Computed values

Crystal & Space group & Functional & Volume [Å³/atom] \\
\hline
Zr$_4$Al$_2$CN & P$\bar{3}$m1 & r²SCAN & 16.9 \\
scandium tantalate & I$\bar{4}$m2 & PBEsol & 13.1 \\
2H-tin disulfide & P$\bar{3}$m1 & r2SCAN+D3(BJ) & 23.0 \\
yttrium scandium antimonide YScSb$_2$ & P4/mmm & PBE & 27.7 \\